First-principles data

* AlYO₃ in R-3c, initial structure: R3c: PBE calculated electronic band gap 5.07 eV